DFT results

| Crystal | Space group | Case | Theory | Remark | Result |
|---|---|---|---|---|---|
| non-crystalline In–Ga–Zn oxide with [In]:[Ga]:[Zn] = 2:1:3 | - | Zn atom (bonded to 4 O; 2.40 Å from the defect) at interstitial H (charge -1; as a hydroxyl; nearest metals Zn at 2.4 Å, Ga at 2.5 Å, Ga at 2.5 Å, Ga at 2.6 Å and Zn at 3.3 Å) | LAK on r²SCAN geometries | such values missed their lab check; a learned potential made the glass; metals trap two of the electrons, and in HSE06 such forms are almost never as stable as charge +1; includes a lasting rearrangement of the glass | ⁶⁷Zn quadrupole coupling C_Q (eQV_zz/h) 39.7 MHz |
| alpha-quartz silica | P3_221 | Ag_Si, M_tot = 1 μ_B at q = 0, M_tot = 0 μ_B at q = -1 | HISS | a lower electronic state was found; such values missed their lab check | vertical luminescence energy for conduction-band electron capture, initial defect charge 0 4.12 eV; vertical photoionization energy for electron emission from charge state -1 7.58 eV; photon energy of vertical emission on hole capture at charge -1, if radiative 1.39 eV; E_abs for hole photoemission to the valence band from q = 0 (vertical) 4.85 eV |
| bare hexagonal La2O3(0001) surface | - | Mo atom (bonded to 2 O and 2 Cl, and to O of the surface) of intact adsorbed MoO2Cl2, at a coverage of 0.83/nm² | PBEsol ΔSCF on r²SCAN+rVV10 geometries | not checked against measurements; a little less sure, as it converged slowly; less sure for a transition metal in a compound | Mo 3d5/2 XPS chemical shift vs. Mo bonded to 2 O and 2 Cl in MoO2Cl2 vapor -2.66 eV |
| F-terminated m-HfO2(-111) (18.3 F nm⁻²) | - | ligand transfer F* + Si(CH3)3(NMe2) → NMe2* + SiF(CH3)3, which hands NMe2 to a top Hf atom (originally bonded to 5 F and 3 O), simulation cell with a 1.31 nm² cross-section parallel to the surface | r²SCAN+rVV10 | not checked against measurements; the starting site has a lower form; the surface is metastable, as it has a lower form | reactant adsorption energy before reaction (negative means binding) -0.64 eV; net reaction energy including product desorption, relative to the separated reactants 0.12 eV; E(adsorbed products) − E(separated reactants) -0.25 eV; energy change on desorption of the gaseous product 0.38 eV; ΔE_rxn (separated reactants → separated products, lowest-energy surface configuration found) -0.07 eV |